Calculated properties

[DFT (r2SCAN)] YIr3Al2 (space group P6/mmm), 193Ir Mössbauer spectrum: isomeric shift of iridium referred to Ir metal = 0.29 mm/s
[DFT (r2SCAN)] intermetallic ZrCoIrAl (space group No. 216), Ir-193 Moessbauer spectrometry: isomeric shift of iridium referred to Ir metal = 1.13 mm/s
[DFT (r2SCAN)] Y2NiIr (space group Fm-3m), 193Ir Mössbauer spectrum: isomeric shift of iridium referred to Ir metal = 2.16 mm/s, Ir quadrupole splitting = 0.00 mm/s
[DFT (r2SCAN)] intermetallic SrIrPtAl5 (space group No. 44), Ir-193 Moessbauer spectrometry: isomeric shift of iridium referred to Ir metal = 1.20 mm/s